First-principles data

- otherwise Cl-covered Ge(001)-2×1, reaction Si3H8(g) → Si2H5* + SiH3* (dissociative adsorption) at the two atoms of one dimer (bare Ge and bare Ge), 2.56 nm² cell: r2SCAN+rVV10 (remark: this method missed its lab check on barriers; one fragment hasn't reached its own site; other bonds change too) reverse barrier 0.13 eV
- interstitial H atom in the vicinity of the a-HfO2/a-InGaZn4O7 interface, 1.6 Å into the amorphous InGaZn4O7 from interface 2, bonded to 1 O at charge +1, bonded to 1 Hf + 2 Zn at charge -1, Fermi level at the VBM of amorphous InGaZn4O7, against H2 molecules: HISS (remark: one site in one model; its depth differs with its charge; not checked against measurements) formation energy (charge -1) 4.78 eV
- amorphous Si3N4 with 4.3 NH2 and 4.3 NH per nm², bis(ethylcyclopentadienyl)ruthenium adsorbed on a full inhibitor layer of acetylacetone (enol) (bound by Hacac + NH2* → C5H7O2* + NH3; 3.4 per nm²), 1.16 nm² cell: r2SCAN+rVV10 (remark: one patch of a glass that a learned potential made; the slab has a lower form) shortest distance from the molecule's H to an inhibitor's O 2.52 Å, height of the precursor's Ru above the undisturbed layer's top heavy atom 2.4 Å, net Bader charge of the adsorbed molecule 0.01 e
- gas-phase dissociative electron attachment e⁻ + Co(CO)(NO)(SMe2) → Co(CO)(NO)⁻ + Me2S: PBE0-D3(BJ)//ωB97X-D3(BJ) (remark: not checked against measurements) thermochemical threshold energy at 0 K -0.27 eV
- reaction Ir(CH3C(O)CHC(CH2)O)(acac)* → Ir(acac)* + CH3C(O)CHC(CH2)O* on Al/Ir-terminated IrAl(110), acac: acetylacetonate: RPBE//rev-vdW-DF2 (remark: this method puts whole depositions too far uphill) reaction energy (each species adsorbed separately) 0.27 eV
- gas-phase dissociative ionization e⁻ + InMe2F → InMe2⁺ + F + 2 e⁻: r2SCAN-D4//ωB97X-D3(BJ) (remark: not checked against measurements) thermochemical threshold energy at 0 K 11.07 eV
- asymmetric 52.2° grain boundary (3 -4 0)/(2 -11 10) (Σ75) in bcc W: PBEsol + spin-orbit coupling + Landauer transport (remark: the same calculation in r2SCAN missed its lab check) specific resistance 1.70 fΩ m², mean electron reflection probability (incident from the (3 -4 0) grain) 56.6 %, mean electron reflection probability (incident from the (2 -11 10) grain) 56.3 %, Landauer conductance per area 0.3313 ×10¹⁵ S/m²
- single Mo adatom on Mo(110) with 25% of the surface-layer atoms replaced by Mg: transition-state theory on r2SCAN+rVV10 (remark: not checked against measurements; the added element's arrangement is assumed; the prefactor is assumed, and may be tenfold off) rate per path of exchange with a surface atom (25 °C) 4.5e-20 s⁻¹, rate per path of exchange with a surface atom (100 °C) 1.5e-13 s⁻¹, rate per path of exchange with a surface atom (250 °C) 4.1e-06 s⁻¹, rate per path of exchange with a surface atom (400 °C) 0.054 s⁻¹
- amorphous Ga-Zn oxide (Ga:Zn = 1:2), O atom (bonded to 2 Ga and 2 Zn; 2.90 Å from the defect) at an O vacancy holding one H (charge +1; as H on metal; the missing O was bonded to 2 Ga and 1 Zn; nearest metals Ga at 1.8 Å, Zn at 1.9 Å, Zn at 2.5 Å, Ga at 3.2 Å and Zn at 3.6 Å): HSE06 on r2SCAN geometries (remark: such values missed their lab check; a learned potential made the glass; includes a lasting rearrangement of the glass) quadrupole coupling C_Q of ¹⁷O -3.07 MHz
- α-cristobalite SiO2 (101) with silanol number αOH = 4.9 nm⁻² (single silanols), O atom (in C3H9O3Si; bonded to H and O; accepting an H bond from O, donating an H bond to O) of the adsorbed product of the step O-SiMe3* + O3 → O-SiMe2(CH2-OOOH)* (earlier: SiMe3(NMe2) binds at O-H and loses NMe2 as HNMe2), coverage 0.61 per nm²: r2SCAN ΔSCF on r2SCAN+rVV10 geometries (remark: not checked against measurements; the product may have lower forms; less sure, as electrons probably drifted into a level that the hole pulls down) core-level O 1s binding-energy shift (relative to O bonded to O in gaseous O3) -2.00 eV, final-state (screening) part of the O 1s shift (relative to O bonded to O in gaseous O3) -1.34 eV
- monoclinic HfO2 (-111), hydroxylated to 2.3 terminal and 2.3 bridging OH per nm², with 4.6 HF adsorbed per nm², removal of one surface atom as HfF4(g), 1.31 nm² cell: HSE06//r2SCAN+rVV10 (remark: not checked against measurements; a rebuilt layer, which a real surface needn't reach; an upper bound) removal energy (at the easiest site found, with any ligands taken from the surface) 6.99 eV
- In-Ga-Zn oxide (amorphous, 2:2:1 metal atomic ratio), O atom (bonded to 1 In, 1 Ga and 1 Zn; 3.87 Å from the defect) at interstitial H (charge +1; as a hydroxyl; nearest metals Zn at 2.4 Å, Zn at 2.4 Å, In at 2.7 Å, In at 3.4 Å and Ga at 3.5 Å): r2SCAN meta-GGA (remark: such values missed their lab check; a learned potential made the glass) quadrupole coupling C_Q of ¹⁷O 5.79 MHz, field-gradient asymmetry η 0.42
- clean RuAl(110) slab, surface Ru atom (bonded to H, 6 Al and 4 Ru; level with the adsorbate-free surface's top heavy atom) beside intact adsorbed HfCp(NMe2)3, coverage 1.00 per nm²: PBEsol ΔSCF on r2SCAN+rVV10 geometries (remark: its lab check passed, but had no case like this; partly dissociated, with a bond stretched by over 18%; its calibration, in a metal, may not carry over; at best metastable, as a reacted form is lower) core-level Ru 3d5/2 binding energy (from the Fermi level, calibrated to one measured line) 278.55 eV
- Ta(NH2)F3* decomposition to TaF3* and NH2* over the N-terminated (10-11) facet of epsilon-TaN: r2SCAN+rVV10//rev-vdW-DF2 (remark: this method puts whole depositions too far uphill) reaction energy (each species adsorbed separately) -0.32 eV
- MnP-type NiSi with Ag substituted on Si sites at the (110) twin boundary, one solute atom per 0.68 nm²: DFT (PBEsol) (remark: not checked against measurements; the fracture surfaces are metastable) Rice-Wang change in the work of separation per solute atom (negative if embrittling) (solute left where the cleavage finds it) -0.43 eV
- fluorine interstitial defect in a-In-Zn-O, In/Zn = 1/2, at a site where it rests at charge -1 as a fluoride ion, with F bonded to In at 2.19 Å, In at 2.34 Å, Fermi level at the conduction band minimum, against ½F2: r2SCAN meta-GGA (remark: a learned potential made the glass; not checked against measurements; one site in one model) formation energy (charge -1) -3.33 eV